Calculated properties

[ωB97M-V//ωB97X-D3(BJ)] gaseous ZnMe(NEtMe), name: (ethylmethylamido)(methyl)zinc: contribution of nitrogen 2p atomic orbitals to the molecular orbital that loses an electron on vertical ionization = 75 %, contribution of hydrogen 1s atomic orbitals to the molecular orbital that loses an electron on vertical ionization = 18 %, RMS radius of the orbital vacated by vertical ionization = 1.5 Å